Calculated properties

* non-crystalline InGaZnO4, Ga atom (neighbours O at 1.83, 1.86, 1.87 and 2.16 Å; nearest metal Zn at 2.70 Å; 1.83 Å from the defect) at an O vacancy (charge +1; the missing O was bonded to 1 Ga and 2 Zn; nearest metals Zn at 1.8 Å, Ga at 1.8 Å, Zn at 2.3 Å, Zn at 2.6 Å and Zn at 3.2 Å): LAK on r²SCAN geometries (remark: a learned potential made the glass; it may ionize in a larger cell; this form is never the stable one in HSE06) net s spin on the atom (in its PAW sphere) 0.038 electrons, net p spin on the atom (in its PAW sphere) 0.047 electrons, net d spin on the atom (in its PAW sphere) 0.011 electrons
* amorphous In-Ga-Zn oxide (In:Ga:Zn = 1:3:2), Ga atom (neighbours O at 1.78, 1.84, 1.84 and 1.95 Å; nearest metal Zn at 2.95 Å; 4.88 Å from the defect) at an O vacancy (charge +1; the missing O was bonded to 1 In and 2 Ga; nearest metals Ga at 1.8 Å, Ga at 1.9 Å, In at 2.7 Å, Zn at 3.4 Å and In at 3.5 Å): HSE06 on r²SCAN geometries (remark: a learned potential made the glass; this form is never the stable one in HSE06) net s spin on the atom (in its PAW sphere) 0.001 electrons, net p spin on the atom (in its PAW sphere) 0.003 electrons, net d spin on the atom (in its PAW sphere) 0.002 electrons
* amorphous In-Ga-Zn-O (In:Ga:Zn = 1:2:1), Ga atom (neighbours O at 1.81, 1.82 and 1.90 Å; nearest metal Zn at 2.78 Å; 1.78 Å from the defect) with the most spin in its sphere at an O vacancy (charge +1; the missing O was bonded to 1 In, 2 Ga and 1 Zn; nearest metals Ga at 1.8 Å, In at 1.9 Å, Ga at 2.1 Å, Zn at 2.5 Å and Zn at 3.5 Å): LAK on r²SCAN geometries (remark: a learned potential made the glass; this form is never the stable one in HSE06) net s spin on the atom (in its PAW sphere) 0.053 electrons, net p spin on the atom (in its PAW sphere) 0.090 electrons, net d spin on the atom (in its PAW sphere) 0.018 electrons
* amorphous In-Ga-Zn-O (In:Ga:Zn = 3:1:1), H atom (neighbours In at 1.77 Å (which has 4 O), Ga at 2.02 Å (4 O); nearest O at 2.36 and 2.60 Å) at an O vacancy holding two H (charge +1; as two H on metals; the missing O was bonded to 1 In and 3 Zn; nearest metals Zn at 2.0 Å, Zn at 2.1 Å, In at 2.2 Å, Zn at 2.8 Å and Zn at 3.3 Å): HSE06 on r²SCAN geometries (remark: a learned potential made the glass; the structure isn't a minimum in HSE06; this form is never the stable one in HSE06) net s spin on the atom (in its PAW sphere) 0.048 electrons
* amorphous In-Ga-Zn oxide (In:Ga:Zn = 1:4:1), In atom (neighbours O at 2.05, 2.05, 2.16, 2.19, 2.20 and 2.56 Å; nearest metal Ga at 3.02 Å; 4.53 Å from the defect) at an O vacancy (charge +1; the missing O was bonded to 2 Ga; nearest metals Ga at 1.9 Å, Ga at 2.4 Å, Zn at 2.7 Å, Ga at 2.9 Å and Zn at 3.0 Å): HSE06 on r²SCAN geometries (remark: a learned potential made the glass; this form is never the stable one in HSE06) net s spin on the atom (in its PAW sphere) 0.004 electrons, net p spin on the atom (in its PAW sphere) 0.000 electrons, net d spin on the atom (in its PAW sphere) 0.001 electrons
* amorphous In-Ga-Zn oxide (In:Ga:Zn = 1:3:6), Zn atom (neighbours O at 1.89 and 1.90 Å; nearest metal Zn at 2.63 Å; 1.75 Å from the defect) with the most spin in its sphere at an O vacancy holding one H (charge 0; as H on metal; the missing O was bonded to 1 Ga and 3 Zn; nearest metals Zn at 1.6 Å, Zn at 1.7 Å, Zn at 1.8 Å, Zn at 3.5 Å and Zn at 3.5 Å): HSE06 on r²SCAN geometries (remark: a learned potential made the glass; this form is never the stable one in HSE06) net s spin on the atom (in its PAW sphere) 0.107 electrons, net p spin on the atom (in its PAW sphere) 0.073 electrons, net d spin on the atom (in its PAW sphere) 0.005 electrons
* amorphous In-Ga-Zn-O (In:Ga:Zn = 3:1:2), O atom (neighbours Ga at 1.82 Å (which has 4 O), Zn at 2.02 Å (4 O), In at 2.12 Å (5 O); 2.85 Å from the defect) at an O vacancy (charge +1; the missing O was bonded to 1 In, 1 Ga and 2 Zn; nearest metals Zn at 2.1 Å, Zn at 2.1 Å, In at 2.5 Å, Ga at 2.9 Å and Ga at 3.2 Å): HSE06 on r²SCAN geometries (remark: a learned potential made the glass; it may ionize in a larger cell; this form is never the stable one in HSE06) net s spin on the atom (in its PAW sphere) 0.005 electrons, net p spin on the atom (in its PAW sphere) 0.016 electrons